First-principles data

We ran r2SCAN on Zr5N6 in No. 12 and found that its energy of hydrogen adsorption with the regularized-restored SCAN (r²SCAN) functional is -0.186 eV.
When the (100) face of Ta3ZrC4 in No. 139 (slab: large) is calculated with r2SCAN, the energy of hydrogen adsorption with the regularized-restored SCAN (r²SCAN) functional is 0.01 eV.
When ZnZr2N in No. 194 (slab: large) is calculated with r2SCAN (remark: −1.57 eV on another face), the energy of hydrogen adsorption with the regularized-restored SCAN (r²SCAN) functional is -1.05 eV.
We ran r2SCAN on the (111) face of FeCu3Se4 in No. 215 and found that its energy of hydrogen adsorption with the regularized-restored SCAN (r²SCAN) functional is -0.009 eV.
We ran r2SCAN on the (110) face of RuTcZr2 in No. 225 and found that its energy of hydrogen adsorption with the regularized-restored SCAN (r²SCAN) functional is -1.203 eV.
We ran r2SCAN on the (103) face of Ni4NdCaP4 in No. 123 and found that its energy of hydrogen adsorption with the regularized-restored SCAN (r²SCAN) functional is 0.03 eV, its energy of sulfur adsorption with the regularized-restored SCAN (r²SCAN) functional is -1.427 eV and its r2SCAN adsorption energy of H relative to that of S is 1.46 eV.
When the (112) surface of SmAg2Si2 in I4/mmm is calculated with r2SCAN, the energy of hydrogen adsorption with the regularized-restored SCAN (r²SCAN) functional is -0.38 eV, the r2SCAN Ead(OOH) is 2.27 eV and the atomic hydrogen adsorption energy minus OOH adsorption energy from the r²SCAN meta-GGA is -2.65 eV.
When Au5Ag in No. 12 (slab: large) is calculated with r2SCAN, the energy of hydrogen adsorption with the regularized-restored SCAN (r²SCAN) functional is 0.01 eV, the r2SCAN Ead(OOH) is 4.186 eV and the atomic hydrogen adsorption energy minus OOH adsorption energy from the r²SCAN meta-GGA is -4.17 eV.
We ran r2SCAN on the (100) surface of CuCr2Te4 in Fd-3m and found that its energy of hydrogen adsorption with the regularized-restored SCAN (r²SCAN) functional is 0.00 eV.
When the (11-21) face of InPtDy in No. 189 is calculated with r2SCAN, the energy of hydrogen adsorption with the regularized-restored SCAN (r²SCAN) functional is -0.576 eV, the r2SCAN Ead(CO) is -1.32 eV and the atomic hydrogen adsorption energy minus CO adsorption energy from the r²SCAN meta-GGA is 0.74 eV.
We ran r2SCAN on the (011) face of AgPdY in No. 63 (slab: large) and found that its energy of hydrogen adsorption with the regularized-restored SCAN (r²SCAN) functional is -0.612 eV.
We ran r2SCAN on the (001) face of AuNb in No. 67 and found that its energy of hydrogen adsorption with the regularized-restored SCAN (r²SCAN) functional is 0.044 eV.
When the (111) face of Al3Fe2Si in No. 227 is calculated with r2SCAN, the energy of hydrogen adsorption with the regularized-restored SCAN (r²SCAN) functional is -0.75 eV, the energy of nitrogen adsorption with the regularized-restored SCAN (r²SCAN) functional is -2.29 eV and the r2SCAN adsorption energy of H relative to that of N is 1.54 eV.
We ran r2SCAN on the (01-18) face of La4Sb3S in No. 166 and found that its energy of hydrogen adsorption with the regularized-restored SCAN (r²SCAN) functional is -0.23 eV, its r2SCAN Ead(NH2) is -1.16 eV and its atomic hydrogen adsorption energy minus NH2 adsorption energy from the r²SCAN meta-GGA is 0.93 eV.
We ran r2SCAN on the (111) face of Ga2CuTi in No. 123 and found that its energy of hydrogen adsorption with the regularized-restored SCAN (r²SCAN) functional is -0.51 eV, its energy of nitrogen adsorption with the regularized-restored SCAN (r²SCAN) functional is -0.98 eV and its r2SCAN adsorption energy of H relative to that of N is 0.465 eV.
We ran r2SCAN on the (111) face of Cu6YO8 in No. 225 and found that its energy of hydrogen adsorption with the regularized-restored SCAN (r²SCAN) functional is -1.59 eV, its r2SCAN Ead(CH3) is -0.17 eV and its atomic hydrogen adsorption energy minus CH3 adsorption energy from the r²SCAN meta-GGA is -1.42 eV.
When the (112) face of Pd6FeTi in No. 123 is calculated with r2SCAN, the energy of hydrogen adsorption with the regularized-restored SCAN (r²SCAN) functional is -0.71 eV, the r2SCAN Ead(CO) is -1.499 eV and the atomic hydrogen adsorption energy minus CO adsorption energy from the r²SCAN meta-GGA is 0.79 eV.
When the (001) surface of ThCr2Si2-type LaCo2P2 in I4/mmm is calculated with r2SCAN, the energy of hydrogen adsorption with the regularized-restored SCAN (r²SCAN) functional is -0.61 eV, the r2SCAN Ead(CH3) is 0.02 eV and the atomic hydrogen adsorption energy minus CH3 adsorption energy from the r²SCAN meta-GGA is -0.63 eV.
We ran r2SCAN on the (210) face of PtBaAs in No. 198 and found that its energy of hydrogen adsorption with the regularized-restored SCAN (r²SCAN) functional is -0.129 eV, its r2SCAN Ead(CO) is -1.14 eV and its atomic hydrogen adsorption energy minus CO adsorption energy from the r²SCAN meta-GGA is 1.01 eV.
We ran r2SCAN on the (101) face of HfNi2Si in No. 62 (slab: large) and found that its energy of hydrogen adsorption with the regularized-restored SCAN (r²SCAN) functional is -0.71 eV, its energy of sulfur adsorption with the regularized-restored SCAN (r²SCAN) functional is -2.792 eV and its r2SCAN adsorption energy of H relative to that of S is 2.08 eV.
We ran r2SCAN on the (010) face of HfBeTe in No. 63 and found that its energy of hydrogen adsorption with the regularized-restored SCAN (r²SCAN) functional is -0.16 eV, its r2SCAN Ead(OOH) is 4.331 eV and its atomic hydrogen adsorption energy minus OOH adsorption energy from the r²SCAN meta-GGA is -4.49 eV.
When the (001) face of Cu2BaGe in No. 59 is calculated with r2SCAN, the energy of hydrogen adsorption with the regularized-restored SCAN (r²SCAN) functional is -0.706 eV, the r2SCAN Ead(CO) is -0.97 eV and the atomic hydrogen adsorption energy minus CO adsorption energy from the r²SCAN meta-GGA is 0.26 eV.
We ran r2SCAN on the (10-12) face of Nb2HfC3 in No. 164 and found that its energy of hydrogen adsorption with the regularized-restored SCAN (r²SCAN) functional is 0.003 eV.
We ran r2SCAN on the (112) face of Co2TaB2 in No. 139 and found that its energy of hydrogen adsorption with the regularized-restored SCAN (r²SCAN) functional is -1.05 eV, its r2SCAN Ead(CH3) is -0.47 eV and its atomic hydrogen adsorption energy minus CH3 adsorption energy from the r²SCAN meta-GGA is -0.58 eV.